crystal & space group & case & functional & remark & principal ⁴⁷Ti hyperfine value (smallest in size) [MHz] & principal ⁴⁷Ti hyperfine value (middle in size) [MHz] & principal ⁴⁷Ti hyperfine value (largest in size) [MHz] & core-polarization part of the isotropic ⁴⁷Ti hyperfine coupling [MHz] \\
\hline
2H-aluminium nitride & - & pair made of Ge incorporated on the Al sublattice and Ti incorporated on the Al sublattice, charge +1, spin 1/2, about Cs symmetry, nucleus: Ti with 4 N at 1.95 to 2.11 Å, part of the defect and with the most spin & HSE06 hybrid DFT & transition-metal guests' couplings missed their lab check; much of the isotropic part may be the PAW potential's error; the orbital term is left out, and may be large & 14.6 & 29.3 & 68.6 & 54.7 \\
monoclinic hafnium dioxide & #14 & pair made of Sc incorporated on the Hf sublattice and Ti incorporated on the Hf sublattice, charge 0, spin 1/2, about C1 symmetry, nucleus: Ti with 7 O at 1.82 to 2.36 Å, part of the defect, 4.23 Å from the atom with the most spin & HSE06 hybrid DFT & transition-metal guests' couplings missed their lab check; a lower, rearranged state exists & 0.01 & 0.03 & -0.10 & -0.06 \\
antiferrodistortive strontium titanium oxide & - & Mn incorporated on the Ti sublattice, charge -2, spin 5/2, about Ci symmetry, nucleus: Ti with 6 O at 1.81 to 2.03 Å, 3.88 Å from the atom with the most spin, mean of 4 alike & HSE06 hybrid DFT & hardly checked against measurements for such a metal; some of the distortion may be the host's own & -0.02 & -0.04 & -0.51 & 0.41 \\